Relaxed structures from a DFT study of interstitial N at the Si core of the Lomer edge dislocation in SiC (F-43m)

They can include metastable forms and reference structures, such as a clean host or a free molecule. Learned potentials proposed many of the starting structures, and made any amorphous part.

The defect in the dipole's cell (C280NSi280, charge -1), relaxed in r2SCAN:
561
Lattice="15.3561 -15.482 -1.5404 15.3562 15.482 1.5401 0 0 12.3218" pbc="T T T"
Si 15.307 -13.819 -0.001
C 13.909 -12.651 -0.001
C 16.956 -12.722 -0.001
Si 15.739 -9.393 0
Si 18.812 -9.432 0.003
Si 12.732 -9.315 0
Si 9.726 -9.203 0
C 14.271 -8.261 0
C 17.303 -8.298 0.002
C 20.411 -8.334 0.009
C 8.186 -8.19 -0.001
C 11.267 -8.203 0
Si 9.727 -5.152 -0.001
Si 6.653 -5.148 -0.002
Si 12.74 -5.071 0
Si 15.739 -4.994 0.002
Si 18.822 -4.948 0.002
Si 21.967 -4.883 0
Si 25.121 -4.887 -0.001
C 8.191 -4.166 -0.003
C 11.204 -4.059 -0.001
C 5.184 -4.043 -0.004
C 14.181 -3.919 0.003
C 17.224 -3.864 0.001
C 20.345 -3.793 0
C 26.747 -3.795 -0.001
C 23.546 -3.696 0
Si 7.07 -0.989 -0.005
Si 9.378 -1.02 -0.001
Si 4.178 -0.664 -0.001
Si 12.274 -0.732 0.022
Si 1.12 -0.58 0
Si 15.281 -0.595 0
Si 18.371 -0.52 0
Si 28.729 -0.516 -0.001
Si 21.557 -0.366 -0.001
Si 25.537 -0.366 -0.001
C 10.654 0.276 0.036
C 15.062 -14.906 1.54
Si 14.069 -11.562 1.539
Si 17.117 -11.629 1.539
C 18.75 -10.556 1.54
C 15.658 -10.487 1.54
C 12.673 -10.372 1.54
Si 8.187 -7.175 1.539
Si 11.27 -7.181 1.54
Si 14.286 -7.194 1.54
Si 17.323 -7.19 1.542
Si 20.426 -7.197 1.545
Si 23.542 -7.216 1.539
C 6.641 -6.168 1.538
C 9.733 -6.171 1.539
C 12.778 -6.118 1.54
C 15.79 -6.085 1.542
C 18.864 -6.07 1.543
C 21.988 -6.038 1.541
Si 8.193 -3.158 1.536
Si 5.261 -2.998 1.536
Si 11.138 -3.021 1.543
Si 14.065 -2.841 1.549
Si 17.107 -2.762 1.541
Si 20.263 -2.669 1.54
Si 26.831 -2.67 1.54
Si 23.546 -2.541 1.54
C 9.62 -2.053 1.541
C 6.779 -2.026 1.53
C 3.928 -1.75 1.539
C 15.486 -1.682 1.542
C 18.572 -1.616 1.54
C 28.526 -1.613 1.54
C 21.778 -1.482 1.54
C 25.317 -1.482 1.54
Si 6.227 1.45 1.528
Si 10.195 1.397 1.503
Si 3.038 1.602 1.538
Si 13.349 1.579 1.532
Si 16.429 1.656 1.538
Si 19.445 1.757 1.539
Si 27.645 1.759 1.539
Si 22.256 2.085 1.539
Si 24.832 2.086 1.54
C 8.147 2.412 1.518
C 11.616 2.642 1.535
C 4.759 2.664 1.538
C 14.776 2.75 1.539
C 17.823 2.828 1.54
C 20.704 3.049 1.54
C 26.384 3.049 1.54
C 23.544 3.323 1.54
Si 9.742 5.921 1.531
Si 6.589 5.968 1.55
Si 12.901 6.028 1.535
Si 15.986 6.084 1.539
Si 18.995 6.166 1.54
Si 22.002 6.279 1.54
C 8.179 7.105 1.54
C 11.293 7.115 1.536
C 14.416 7.173 1.539
C 17.456 7.22 1.54
C 20.461 7.279 1.54
Si 19.003 10.422 1.538
Si 12.91 10.528 1.539
Si 16.001 10.495 1.539
C 14.515 11.62 1.54
C 17.567 11.58 1.539
C 12.49 -1.796 1.558
Si 15.311 -13.819 3.08
C 13.912 -12.651 3.08
C 16.962 -12.723 3.08
Si 15.744 -9.395 3.08
Si 18.823 -9.44 3.08
Si 12.734 -9.316 3.08
Si 9.726 -9.203 3.08
C 14.274 -8.264 3.079
C 17.311 -8.304 3.08
C 20.426 -8.349 3.08
C 8.186 -8.19 3.079
C 11.267 -8.204 3.079
Si 6.651 -5.151 3.079
Si 9.725 -5.154 3.08
Si 12.739 -5.074 3.082
Si 15.738 -4.994 3.083
Si 18.82 -4.945 3.081
Si 21.968 -4.883 3.08
Si 25.122 -4.887 3.08
C 8.187 -4.168 3.078
C 11.203 -4.064 3.083
C 5.181 -4.046 3.078
C 14.179 -3.921 3.086
C 17.221 -3.862 3.081
C 20.344 -3.792 3.08
C 26.748 -3.795 3.08
C 23.546 -3.696 3.08
Si 7.045 -1.025 3.075
Si 9.349 -1.042 3.076
Si 4.18 -0.668 3.078
Si 12.214 -0.694 3.079
Si 1.124 -0.581 3.08
Si 15.26 -0.591 3.079
Si 18.362 -0.519 3.08
Si 28.731 -0.516 3.08
Si 21.554 -0.366 3.08
Si 25.537 -0.366 3.08
C 5.893 0.387 3.076
C 10.495 0.368 3.078
C 2.793 0.518 3.08
C 13.59 0.505 3.079
C 16.674 0.571 3.08
C 19.767 0.672 3.08
C 27.324 0.673 3.08
C 22.726 1.069 3.08
C 24.363 1.068 3.08
Si 8.178 3.564 3.07
Si 11.469 3.747 3.075
Si 4.898 3.765 3.079
Si 14.612 3.844 3.078
Si 17.66 3.917 3.079
Si 20.61 4.102 3.08
Si 26.476 4.102 3.08
Si 23.543 4.289 3.08
C 6.584 4.789 3.079
C 9.775 4.768 3.076
C 12.973 4.913 3.079
C 16.07 4.991 3.08
C 19.055 5.11 3.08
C 22.013 5.272 3.08
C 25.072 5.272 3.08
Si 11.293 8.265 3.078
Si 14.406 8.284 3.079
Si 17.447 8.29 3.079
Si 20.461 8.303 3.079
C 9.742 9.44 3.08
C 12.862 9.4 3.079
C 15.943 9.4 3.08
C 18.956 9.371 3.078
Si 14.634 12.722 3.08
Si 17.693 12.667 3.08
C 16.263 13.813 3.08
C 15.062 -14.905 4.62
Si 14.069 -11.562 4.62
Si 17.117 -11.629 4.62
C 18.75 -10.556 4.62
C 15.658 -10.487 4.62
C 12.673 -10.372 4.62
Si 8.185 -7.176 4.62
Si 11.269 -7.182 4.62
Si 14.287 -7.196 4.619
Si 17.323 -7.192 4.618
Si 20.426 -7.197 4.616
Si 23.542 -7.216 4.62
C 6.64 -6.168 4.62
C 9.731 -6.172 4.62
C 12.779 -6.122 4.62
C 15.791 -6.088 4.619
C 18.864 -6.07 4.617
C 21.988 -6.038 4.619
Si 8.189 -3.165 4.62
Si 5.256 -3.003 4.62
Si 11.129 -3.019 4.62
Si 14.05 -2.831 4.62
Si 17.101 -2.761 4.62
Si 20.26 -2.669 4.62
Si 26.831 -2.67 4.62
Si 23.546 -2.541 4.62
C 6.776 -2.034 4.62
C 9.61 -2.048 4.62
C 3.929 -1.751 4.62
C 12.458 -1.77 4.62
C 15.473 -1.676 4.62
C 18.566 -1.614 4.62
C 28.526 -1.613 4.62
C 21.776 -1.482 4.62
C 25.317 -1.482 4.62
Si 6.232 1.44 4.62
Si 10.152 1.421 4.62
Si 3.044 1.601 4.62
Si 13.334 1.588 4.62
Si 16.422 1.657 4.62
Si 19.442 1.757 4.62
Si 27.647 1.759 4.62
Si 22.255 2.086 4.62
Si 24.832 2.086 4.62
C 8.171 2.405 4.62
C 11.601 2.647 4.62
C 4.771 2.66 4.62
C 14.768 2.751 4.62
C 17.819 2.828 4.62
C 20.702 3.049 4.62
C 26.385 3.049 4.62
C 23.543 3.323 4.62
Si 6.615 5.943 4.62
Si 9.749 5.93 4.62
Si 12.903 6.029 4.62
Si 15.986 6.084 4.62
Si 18.995 6.166 4.62
Si 22.002 6.279 4.62
C 8.186 7.104 4.62
C 11.297 7.118 4.62
C 14.417 7.173 4.62
C 17.456 7.22 4.62
C 20.461 7.28 4.62
Si 19.001 10.42 4.619
Si 12.909 10.527 4.62
Si 16 10.494 4.62
C 14.514 11.619 4.62
C 17.566 11.579 4.62
Si 15.307 -13.819 6.161
C 13.909 -12.651 6.16
C 16.956 -12.722 6.161
Si 15.739 -9.394 6.159
Si 18.812 -9.433 6.156
Si 12.732 -9.316 6.16
Si 9.725 -9.203 6.16
C 14.271 -8.263 6.16
C 17.303 -8.299 6.158
C 20.411 -8.334 6.151
C 8.185 -8.19 6.16
C 11.266 -8.204 6.16
Si 6.65 -5.151 6.161
Si 9.725 -5.155 6.16
Si 12.739 -5.074 6.158
Si 15.738 -4.995 6.156
Si 18.821 -4.948 6.158
Si 21.967 -4.883 6.159
Si 25.121 -4.887 6.161
C 8.187 -4.168 6.162
C 11.203 -4.064 6.157
C 5.181 -4.046 6.162
C 14.179 -3.921 6.154
C 17.221 -3.864 6.158
C 20.343 -3.793 6.159
C 26.747 -3.795 6.16
C 23.545 -3.696 6.16
Si 7.045 -1.025 6.165
Si 9.349 -1.042 6.164
Si 4.18 -0.668 6.162
Si 12.214 -0.694 6.161
Si 1.124 -0.581 6.161
Si 15.26 -0.591 6.161
Si 18.362 -0.519 6.16
Si 28.731 -0.516 6.16
Si 21.554 -0.366 6.16
Si 25.537 -0.366 6.16
C 5.893 0.387 6.164
C 10.495 0.368 6.162
C 2.793 0.518 6.161
C 13.59 0.504 6.161
C 16.674 0.571 6.16
C 19.767 0.671 6.16
C 27.324 0.673 6.16
C 22.726 1.069 6.16
C 24.363 1.068 6.16
Si 8.178 3.564 6.171
Si 11.469 3.747 6.165
Si 4.898 3.765 6.161
Si 14.612 3.844 6.162
Si 17.66 3.917 6.161
Si 20.61 4.102 6.16
Si 26.476 4.102 6.16
Si 23.543 4.289 6.16
C 6.584 4.788 6.161
C 9.775 4.768 6.164
C 12.973 4.913 6.162
C 16.07 4.991 6.16
C 19.055 5.11 6.16
C 22.013 5.272 6.16
C 25.071 5.272 6.16
Si 11.293 8.265 6.162
Si 14.406 8.284 6.161
Si 17.446 8.29 6.16
Si 20.46 8.302 6.16
C 9.742 9.44 6.161
C 12.862 9.4 6.161
C 15.943 9.399 6.16
C 18.955 9.371 6.16
Si 14.634 12.722 6.16
Si 17.692 12.666 6.16
C 16.264 13.813 6.16
C 15.056 -14.907 7.701
Si 14.061 -11.562 7.701
Si 17.099 -11.627 7.701
C 15.646 -10.484 7.7
C 18.723 -10.543 7.697
C 12.668 -10.371 7.7
Si 8.186 -7.175 7.701
Si 11.269 -7.181 7.7
Si 14.284 -7.194 7.7
Si 17.32 -7.19 7.699
Si 20.422 -7.196 7.697
Si 23.537 -7.215 7.7
C 6.641 -6.168 7.702
C 9.732 -6.17 7.701
C 12.777 -6.118 7.7
C 15.788 -6.084 7.698
C 18.862 -6.07 7.698
C 21.985 -6.037 7.7
Si 8.193 -3.158 7.704
Si 5.261 -2.998 7.704
Si 11.138 -3.021 7.697
Si 14.065 -2.842 7.691
Si 17.107 -2.764 7.699
Si 20.262 -2.669 7.7
Si 26.831 -2.67 7.7
Si 23.546 -2.541 7.7
C 9.62 -2.053 7.699
C 6.779 -2.026 7.71
C 3.928 -1.75 7.701
C 12.49 -1.796 7.681
C 15.486 -1.683 7.698
C 18.572 -1.616 7.7
C 28.525 -1.613 7.7
C 21.778 -1.482 7.7
C 25.316 -1.482 7.7
Si 6.227 1.45 7.712
Si 10.196 1.396 7.737
Si 3.038 1.602 7.703
Si 13.349 1.579 7.708
Si 16.429 1.656 7.702
Si 19.445 1.757 7.701
Si 27.645 1.759 7.701
Si 22.256 2.086 7.701
Si 24.832 2.086 7.7
C 8.147 2.412 7.723
C 11.616 2.642 7.705
C 4.759 2.664 7.702
C 14.776 2.751 7.701
C 17.823 2.829 7.7
C 20.704 3.049 7.7
C 26.384 3.05 7.7
C 23.544 3.323 7.7
Si 9.742 5.921 7.71
Si 6.59 5.968 7.691
Si 12.901 6.028 7.705
Si 15.986 6.084 7.701
Si 18.995 6.166 7.7
Si 22.002 6.279 7.701
C 8.179 7.105 7.701
C 11.293 7.115 7.705
C 14.416 7.173 7.701
C 17.456 7.22 7.701
C 20.461 7.28 7.701
Si 19 10.42 7.702
Si 12.909 10.528 7.701
Si 16 10.494 7.701
C 14.514 11.62 7.701
C 17.566 11.58 7.701
Si 15.292 -13.817 9.241
C 13.897 -12.651 9.241
C 16.92 -12.721 9.241
Si 15.735 -9.393 9.241
Si 18.806 -9.432 9.241
Si 12.73 -9.315 9.241
Si 9.725 -9.202 9.241
C 14.268 -8.261 9.241
C 17.299 -8.297 9.241
C 20.406 -8.334 9.241
C 8.185 -8.19 9.241
C 11.265 -8.203 9.241
Si 9.727 -5.152 9.242
Si 6.653 -5.149 9.242
Si 12.74 -5.071 9.24
Si 15.739 -4.994 9.239
Si 18.822 -4.948 9.24
Si 21.966 -4.883 9.241
Si 25.12 -4.887 9.241
C 8.191 -4.166 9.243
C 11.204 -4.059 9.241
C 5.184 -4.043 9.244
C 14.181 -3.919 9.237
C 17.224 -3.864 9.24
C 20.344 -3.793 9.24
C 26.747 -3.795 9.241
C 23.545 -3.696 9.241
Si 7.07 -0.99 9.245
Si 9.378 -1.02 9.241
Si 4.178 -0.664 9.242
Si 12.275 -0.732 9.218
Si 1.12 -0.58 9.241
Si 15.282 -0.596 9.24
Si 18.371 -0.52 9.241
Si 28.729 -0.516 9.24
Si 21.557 -0.366 9.241
Si 25.537 -0.366 9.24
C 10.655 0.275 9.205
C 5.873 0.393 9.248
C 2.781 0.517 9.242
C 13.638 0.486 9.239
C 16.694 0.567 9.24
C 19.775 0.67 9.241
C 27.321 0.672 9.24
C 22.728 1.068 9.24
C 24.363 1.069 9.241
Si 8.061 3.628 9.23
Si 4.856 3.778 9.238
Si 14.617 3.841 9.244
Si 17.664 3.917 9.241
Si 20.611 4.102 9.241
Si 26.473 4.103 9.241
Si 23.542 4.289 9.241
C 6.522 4.841 9.224
C 12.97 4.91 9.243
C 16.072 4.992 9.241
C 19.057 5.11 9.241
C 22.013 5.273 9.241
C 25.07 5.273 9.241
Si 11.292 8.266 9.243
Si 14.405 8.285 9.241
Si 17.447 8.291 9.241
Si 20.46 8.303 9.241
C 9.74 9.44 9.241
C 12.861 9.401 9.241
C 15.943 9.4 9.241
C 18.956 9.371 9.242
Si 14.634 12.723 9.241
Si 17.693 12.667 9.241
C 16.263 13.813 9.241
Si 11.473 3.722 9.255
C 9.752 4.751 9.255
C 15.056 -14.907 10.781
Si 14.061 -11.562 10.781
Si 17.099 -11.627 10.781
C 15.646 -10.483 10.782
C 18.723 -10.543 10.785
C 12.668 -10.37 10.781
Si 8.187 -7.175 10.781
Si 11.27 -7.181 10.781
Si 14.285 -7.193 10.781
Si 17.32 -7.19 10.782
Si 20.423 -7.196 10.784
Si 23.538 -7.215 10.781
C 6.641 -6.169 10.781
C 9.734 -6.17 10.781
C 12.778 -6.117 10.781
C 15.788 -6.084 10.782
C 18.862 -6.07 10.783
C 21.985 -6.037 10.782
Si 8.198 -3.153 10.781
Si 5.268 -2.989 10.781
Si 11.14 -3.011 10.781
Si 14.068 -2.839 10.781
Si 17.111 -2.764 10.781
Si 20.264 -2.67 10.781
Si 26.831 -2.67 10.781
Si 23.546 -2.541 10.781
C 6.792 -2.015 10.781
C 9.62 -2.041 10.781
C 12.495 -1.791 10.781
C 3.929 -1.749 10.781
C 15.493 -1.684 10.781
C 18.576 -1.617 10.781
C 28.525 -1.613 10.781
C 21.78 -1.483 10.781
C 25.316 -1.482 10.781
Si 10.393 1.274 10.781
Si 6.089 1.508 10.781
Si 2.996 1.612 10.781
N 8.785 1.577 10.781
Si 13.396 1.573 10.781
Si 16.445 1.655 10.781
Si 19.451 1.757 10.781
Si 27.64 1.759 10.781
Si 22.257 2.085 10.781
Si 24.831 2.086 10.781
C 7.766 2.546 10.781
C 11.708 2.611 10.781
C 4.648 2.682 10.781
C 14.81 2.747 10.781
C 17.835 2.828 10.781
C 20.708 3.05 10.781
C 26.38 3.05 10.781
C 23.544 3.323 10.781
Si 9.735 5.924 10.781
Si 6.584 5.971 10.781
Si 12.9 6.028 10.781
Si 15.985 6.084 10.781
Si 18.995 6.166 10.781
Si 22.002 6.279 10.781
C 8.174 7.107 10.781
C 11.291 7.116 10.781
C 14.416 7.173 10.781
C 17.456 7.22 10.781
C 20.461 7.279 10.781
Si 19.003 10.422 10.783
Si 12.91 10.528 10.781
Si 16.001 10.495 10.781
C 14.515 11.62 10.781
C 17.567 11.58 10.781
C 5.873 0.393 12.314
C 2.782 0.517 12.321
C 13.637 0.487 12.323
C 16.694 0.567 12.322
C 19.775 0.67 12.321
C 27.321 0.672 12.321
C 22.728 1.068 12.321
C 24.363 1.068 12.321
Si 8.062 3.628 12.332
Si 11.473 3.722 12.307
Si 4.856 3.779 12.324
Si 14.617 3.841 12.318
Si 17.664 3.917 12.321
Si 20.611 4.102 12.321
Si 26.473 4.103 12.321
Si 23.542 4.289 12.321
C 6.522 4.841 12.339
C 9.752 4.751 12.307
C 12.97 4.91 12.319
C 16.072 4.992 12.321
C 19.057 5.11 12.321
C 22.014 5.272 12.321
C 25.07 5.273 12.321
Si 11.292 8.266 12.319
Si 14.406 8.285 12.321
Si 17.447 8.29 12.321
Si 20.461 8.303 12.321
C 9.74 9.44 12.321
C 12.861 9.401 12.321
C 15.943 9.4 12.321
C 18.956 9.371 12.321
Si 14.635 12.723 12.321
Si 17.694 12.668 12.321
C 16.263 13.813 12.321
